Simulation summary

| Compound | Space group | System | measured | Functional | Remark | Result |
|---|---|---|---|---|---|---|
| FeBi2 | I4/mcm | Cd substituting for Bi, 1 in 16 | - | LDA | - | density of states N(E) averaged over approximately EF ± 0.4 eV 0.877 states/eV per atom; spin polarization ratio near the Fermi energy -55.66 %; largest on-site spin moment 2.658 μB |
| Zr6NbMoC8 | C2/m, no. 12 | point defect V(C)^0 (site 2 of 4), 48-atom cell | - | r²SCAN+SOC | - | density of states N(E) averaged over approximately EF ± 0.4 eV 0.229 states/eV per atom |
| VPdS2(11-20) | P-6m2, no. 187 | 4.6 Å film | - | LDA | - | work function Φ 4.9 eV |
| TaNb2Mo3 | Pmma, no. 51 | - | - | HSE06 | doubtful: it includes the strain energy of another functional's geometry | formation energy from the elements -0.1 eV per atom |
| ordered Ge0.75Si0.25 | P2_1/m, no. 11 | - | - | r2SCAN | - | computed largest gap near EF 0.258 eV; computed E_LUMO − E_HOMO 0.258 eV |
| WRu3Al2 | P4/mmm, no. 123 | - | - | LDA | - | density of states N(E) averaged over approximately EF ± 0.2 eV 0.556 states/eV per atom |
| GaSnTe | R-3m, no. 166 | - | - | HSE06+D3(BJ) | - | density of states N(E) averaged over approximately EF ± 0.2 eV 0.025 states/eV per atom |
| TiWN2(11-20) | P3m1, no. 156 | 6.1 Å film | - | HSEsol | - | work function Φ 3.8 eV |
| rhombohedral bismuth selenide | - | point defect Hf(Bi), 1 in 14 | undoped Bi2Se3 (tetradymite, R-3m): band gap = 0.27 eV (298 K) | SCAN+rVV10 | - | computed largest gap near EF 0.807 eV; computed E_LUMO − E_HOMO 0.000 eV |
| ZrCoZnIn | F-43m | neutral Zn-on-Zr antisite, 32-atom cell | - | LDA | - | density of states N(E) averaged over approximately EF ± 0.4 eV 0.643 states/eV per atom; net spin magnetisation per cell 0.002 μB; largest on-site spin moment 0.001 μB |
| ordered Si0.5Sn0.5 | I2_13, no. 199 | - | - | LDA | - | density of states N(E) averaged over approximately EF ± 0.2 eV 0.404 states/eV per atom |
| Rh2AgZn3 | Cmmm, no. 65 | - | - | PET-MAD-S 1.6 (machine-learned potential) | - | G_VRH 60.47 GPa; aggregate Young's modulus Y (VRH) 160.0 GPa; Poisson's ratio (Voigt–Reuss–Hill average) 0.323; vL (polycrystal) 4.764 km s⁻¹; polycrystalline transverse sound velocity 2.436 km s⁻¹; θD from elastic constants 338.4 K |
| ScInO3 | R3, no. 146 | point defect F(O) (site 2 of 2), 1 in 24 | - | r²SCAN+rVV10 | - | computed largest gap near EF 2.930 eV; computed E_LUMO − E_HOMO 0.000 eV |
| kesterite Ag2ZnGeSe4 | - | point defect As(Se), 1 in 16 | - | PBEsol | doubtful: the moment doesn't fit the electron count, so bands are partly filled on this k-mesh | net spin magnetisation per cell 0.775 μB; largest on-site spin moment 0.155 μB |
| NiBi4(100) | P4/nbm, no. 125 | 9.7 Å film | - | HISS+SOC | - | computed band gap 0.0 eV |
| Mn2SnS6 | C2/m, no. 12 | freestanding sheet, 2 layers | - | HSE06 | - | ionisation energy 6.5 eV |
| In2Al2BAs5 | R3m | (11-20) surface, 6.0 Å film | - | r²SCAN+D3(BJ)-ATM | - | ionisation energy 4.8 eV |
| TiCu4Al | Cmmm, no. 65 | - | - | r2SCAN | - | formation energy from the elements -0.2 eV per atom |
| Nb6WC2N5 | P1, no. 1 | - | - | LDA | - | density of states N(E) averaged over approximately EF ± 0.4 eV 0.310 states/eV per atom |
| ScCo2C | P6_222, no. 180 | - | - | HSE06 | - | density of states N(E) averaged over approximately EF ± 0.4 eV 0.465 states/eV per atom |
| LiCNS(010) | Pnma, no. 62 | 3.6 Å film | - | r2SCAN | - | specific surface energy 0.1 J m⁻² |
| Y2ZrRh3(10-10) | P-3m1, no. 164 | 4.1 Å film | - | MS-B86bl | - | computed band gap 0.0 eV |
| ordered HfS0.4Se1.2Te0.4 | P3m1, no. 156 | point defect O(i)^0, 45-atom cell | - | HSE12 | doubtful: the average over energy may be far from the value at the Fermi level itself, and can even change the other way | density of states N(E) averaged over approximately EF ± 0.4 eV 0.089 states/eV per atom |
| CaAu2Al | P6_3/mmc, no. 194 | - | - | r2SCAN | - | length of lattice vector a 4.461 Å; lattice constant c 9.650 Å |